Task: estimate the r2SCAN+rVV10 result for a surface O atom (bonded to 3 Hf; 3.9 Å below the adsorbate-free surface's top heavy atom) beside reacted MoOCl4 (split into Cl3MoO (on O) and Cl (on Hf)) on a-HfO2 (6.7 OH/nm²) (coverage 0.84 per nm²) (remark: one small patch, and a learned potential made the glass; other products may be lower).
Answer: shortest O–Hf bond length 2.00 Å and longest O-Hf bond distance 2.16 Å